First-principles data

We ran r2SCAN on (10-10) cleavage with Cl replacing N atoms at the fracture plane in hexagonal TaN [P-6m2, no. 187] (WC prototype, Cl coverage 2.95 nm⁻², i.e. 1 Cl per 4 primitive in-plane cells, charge-neutral supercell, cut through an interplanar gap of 1.70 Å, one face N-terminated and the other Ta-terminated) (remark: not checked against measurements; r2SCAN probably overstates the clean faces' magnetism) and found that its change in the rigid work of separation per Cl atom (from the pure crystal's) is -5.17 eV, its peak traction (in rigid separation) is 50.3 GPa and its relative change in the peak traction (from the pure crystal's) is -20.1 %.